We ran r2SCAN+U on SrFe(CO3)2 (P-1) and found that its elastic stiffness C44 is 30.6 GPa, its elastic stiffness C55 is 31.4 GPa, its elastic stiffness C66 is 42.6 GPa, its elastic stiffness C14 is -23.4 GPa, its elastic stiffness C15 is 17.6 GPa and its elastic stiffness C16 is -6.1 GPa. When CaY5S6 (C2/m) is calculated with r2SCAN, the real part of the dielectric function at 633 nm is -5.8 and the ε2 at 633 nm is 1.4. We ran r2SCAN on V2Co3Pt (Cmmm) and found that its electric field gradient Vzz at V is 1.47 ×10²¹ V/m², its η of the EFG at V is 0.51, its V NQCC (absolute value) is 1.85 MHz and its highest ν_NQR(V) is 0.386 MHz. When La2InSi2 (P4/mbm) is calculated with r2SCAN, the volume-normalized absorption cross section of a small nanosphere in water (400–700 nm) is 15 μm²/μm³ and the volume-normalized absorption cross section of a small nanosphere in water (700–1350 nm) is 4.5 μm²/μm³.